Simulation summary

Q: What does r²SCAN+U give for CuCm2O4 (space group I4/mmm, No. 139)?
A: The shortest Cu–O bond length is 1.96 Å and the minimum Cm–O interatomic distance is 2.32 Å.

Task: estimate the r2SCAN result for NbRh2Zn (space group Pmmn, No. 59).
Answer: shortest Nb–Rh bond length 2.64 Å and shortest Rh–Zn bond length 2.66 Å

Task: estimate the r²SCAN+rVV10 result for CsRbB2Cl8 (space group P-3, No. 147).
Answer: shortest B–Cl bond length 1.85 Å, shortest Rb–Cl bond length 3.29 Å and shortest Cs–Cl bond length 3.63 Å

Q: What does r²SCAN+U give for AgBiCoF6 (space group P-31c, No. 163)?
A: The shortest Co–F bond length is 2.05 Å, the shortest Bi–F bond length is 2.28 Å and the shortest Ag–F bond length is 2.46 Å.

Q: What does r2SCAN give for CsBa2PuO5 (space group Immm, No. 71)?
A: The shortest Pu–O bond length is 2.13 Å, the shortest Ba–O bond length is 2.61 Å and the shortest Cs–O bond length is 3.34 Å.

Q: What does r²SCAN+rVV10 give for CaLuAuTe3 (space group P21/m)?
A: The shortest Au–Te bond length is 2.75 Å, the shortest Lu–Te bond length is 2.99 Å and the shortest Ca–Te bond length is 3.20 Å.

Q: What does r2SCAN give for K4Ti2(PO4)F9 (space group P2_1/c, No. 14)?
A: The shortest P–O bond length is 1.50 Å, the shortest Ti–F bond length is 1.85 Å and the shortest K–F bond length is 2.57 Å.

Q: What does r2SCAN give for DyRh2Si2 (space group I4/mmm, No. 139)?
A: The shortest Rh–Si bond length is 2.38 Å and the shortest Dy–Si bond length is 3.10 Å.

Task: estimate the r2SCAN result for PbCrIO6 (space group P312).
Answer: shortest I–O bond length 1.90 Å, shortest Cr–O bond length 1.98 Å and shortest Pb–O bond length 2.55 Å

Q: What does r2SCAN give for YAgSn (space group P4/nmm, No. 129)?
A: The shortest Ag–Sn bond length is 2.91 Å and the shortest Y–Sn bond length is 3.14 Å.

Q: What does r2SCAN give for Ni2InGa (space group P63/mmc)?
A: The shortest Ni–Ga bond length is 2.42 Å and the shortest Ni–In bond length is 2.67 Å.

Q: What does r²SCAN+U+rVV10 give for Cs3NaTi2Cl9 (space group C2/m, No. 12)?
A: The shortest Ti–Cl bond length is 2.44 Å, the shortest Na–Cl bond length is 2.71 Å and the shortest Cs–Cl bond length is 3.56 Å.

Q: What does r2SCAN give for Dy3WO6(BO3) (space group P6_3, No. 173)?
A: The shortest B–O bond length is 1.37 Å, the shortest W–O bond length is 1.87 Å and the shortest Dy–O bond length is 2.24 Å.

Task: estimate the r²SCAN+rVV10 result for ScGaI4 (space group C2/m, No. 12).
Answer: shortest Sc–I bond length 2.83 Å and shortest Ga–I bond length 3.15 Å

Q: What does r²SCAN+rVV10 give for Na2SrPbBr6 (space group R3, No. 146)?
A: The shortest Na–Br bond length is 2.89 Å, the shortest Pb–Br bond length is 3.02 Å and the shortest Sr–Br bond length is 3.02 Å.

Task: estimate the r2SCAN result for SrCu2Au3 (space group P6/mmm, No. 191).
Answer: shortest Cu–Au bond length 2.63 Å and shortest Sr–Cu bond length 3.27 Å